gaseous Ru(C2Me2)(CO)4⁻, doublet, in loosely held pieces, anion of: (2-butyne)tetracarbonylruthenium
functional: ωB97X-D3(BJ)
zero-point energy correction: 3.188 eV

Ru(0001) with one hcp-bound O atom per four top-layer Ru atoms (2×2 periodicity), C atom (bonded to 3 H and N; one of 8 alike) of intact adsorbed Hf(NMe2)4, adsorbed at an areal density of 0.99/nm²
functional: PBEsol ΔSCF on r²SCAN+rVV10 geometries
remark: its lab check passed, but had no case like this
C 1s core-electron binding energy (CEBE) from E$_{F}$ on a scale anchored to one measured line: 284.91 eV

gas-phase dissociative electron attachment e⁻ + SiCpH3 → SiCpH2 + H⁻
functional: PBE0-D3(BJ)//ωB97X-D3(BJ)
remark: not checked against measurements
thermochemical onset at 0 K: 3.09 eV

slab model of the tetragonal HfO$_{2}$ (110) surface (P42/nmc, free-standing, 8 cation layers), orientation given for a 3.6 × 3.6 × 5.2 Å bulk cell, top and bottom each with 2 × (O exchanged for 2 F) per 26 Å²
functional: one-shot HSE06 on r²SCAN+rVV10 orbitals and geometries
remark: not checked against measurements
parent-crystal ΔE vs. bulk monoclinic (P21/c): 155.5 meV per cation